A Zr_Ti center (8-fold site) in Ru₃WTi₄ [P4/mmm, no. 123] (substituted fraction x = 1/16) was studied in DFT (r2SCAN), where its density of states N(E) averaged over approximately E_F ± 0.4 eV equals 0.525 states/eV per atom.

A Fe_Al center (next to 9 Al and 3 Mo) in Al₅Mo [R3̄c, no. 167] (with 3.33% iron) was studied in BEEF-vdW, where its density of states N(E) averaged over approximately E_F ± 0.4 eV equals 0.266 states/eV per atom, its DOS spin polarization near E_F equals -14.79 %, its total spin magnetic moment of the cell equals 2.635 Bohr magnetons and its highest spin moment of any atom equals 2.143 Bohr magnetons.